Calculated properties

Crystal	Symmetry	Case	Method	Electron affinity [eV]
Pb2Sn2SeTe3	C2/m	(100) surface plane, 21.8 Å thick layer	r2SCAN+rVV10+SOC	4.5